Computed values

Compound; Case; Method; Remark; Result
periodic (001) heterostructure of rutile-structured TiO2 and HfO2; 2 cation layers alternating with 2, unstressed P-421m phase, parent rutile axes with a ≤ b, single-domain state at 0 K, strain held fixed; DFT (LDA); "the same calculation in r2SCAN+rVV10 missed its lab check; functionals give different space groups; undoped rutile TiO2 comes out much too soft"; "average total (electronic + ionic) dielectric constant 100; static dielectric constant perpendicular to the layers 54.3; a-axis static dielectric constant 123; static relative permittivity along the b axis 123; static permittivity εc 54.3"
polar orthorhombic Hf0.5Zr0.5O2 whose cation sites are 6.25% Y and 3.12% Ce, with 1.56% of the O sites vacant to compensate; fully relaxed, single Zr15Hf14Y2CeO63 SQS; r²SCAN+rVV10; -; "Ce effective coordination number 6.4; average bond length of Ce 2.269 Å; O effective coordination number 3.4; average bond length of O 2.145 Å"
gas-phase reaction Al(CH3)3 + Si(OCH3)(OSiH3)3 → Al(CH3O)(CH3)2 + Si(CH3)(OSiH3)3; "second reactant: a molecular model of a methoxy group; surface modeled: silica"; ωB97M-V//ωB97X-D3(BJ); -; "Eckart κ(T) for the highest transition state at T = 100 °C 1; Eckart κ(T) for the highest transition state at T = 200 °C 1; Eckart κ(T) for the highest transition state at T = 300 °C 1; Eckart κ(T) for the highest transition state at T = 400 °C 1"
OH⁻ attack on a SiHF2-GeH3 cluster representing SiGe with Si–Ge bond rupture in aqueous medium; 3 additional explicit water molecules, 1 M etchant, associative mechanism; ωB97M-V/SMD//B3LYP-D4; "this method missed its lab check; rough, as its top isn't a saddle; ωB97M-V's barriers for Ge and SiGe are far above those from measured etch rates"; "gas-phase electronic energy term in the Gibbs free energy barrier ΔG‡ at 25 °C -60.0 kJ/mol; continuum solvation contribution to ΔG‡ at 25 °C 35.3 kJ/mol; ZPE correction to the activation free energy at 25 °C 7.2 kJ/mol; thermal enthalpy contribution to the Gibbs free energy of activation at 25 °C -1.5 kJ/mol; −TΔS‡ at 25 °C 56.4 kJ/mol"